| formula | symmetry | case | functional | result |
|---|---|---|---|---|
| MoPt2SiGe2 | Pmc21 | (010) surface, 9.3 Å film | r2SCAN+rVV10+SOC | vacuum work function 4.4 eV |
| MgZrZn2 | - | (110)-oriented slab, about 12 Å thick, with Hf for the outermost Mg | DFT-PBEsol | calculated band gap Eg 0.0 eV |